DFT results

loss of the cyclo-CCHCHCHCH ligand from Ir(cyclo-CCHCHCHCH)(CH2CHCHCH2)* to the Ir(111) surface, leaving Ir(CH2CHCHCH2)* was studied in harmonic transition-state theory on rev-vdW-DF2 (remark: this method missed its lab check on barriers; the saddle has no imaginary mode on a rigid slab), where its lg(k_fwd/s⁻¹) at 200 °C equals 1.1, its lg(k_fwd/s⁻¹) at 300 °C equals 3.3, its lg(k_fwd/s⁻¹) at 400 °C equals 4.8 and its log10 of the reverse rate constant in s⁻¹ at 300 °C, per site at unit coverages equals 8.8.
Within harmonic transition-state theory on r²SCAN+rVV10//rev-vdW-DF2, the reaction CO* → C* + O* on Al/Co-terminated CoAl(110) (remark: the same calculation in rev-vdW-DF2 missed its lab check on barriers; the slab's lower magnetic state isn't used) is found to have a lg(k_fwd/s⁻¹) at 200 °C of -9.0, a lg(k_fwd/s⁻¹) at 300 °C of -5.3, a lg(k_fwd/s⁻¹) at 400 °C of -2.8, a log10 of the reverse rate constant in s⁻¹ at 300 °C, per site at unit coverages of -1.5 and a common logarithm of the reaction probability per molecule striking the surface from the gas at 300 °C of -0.1.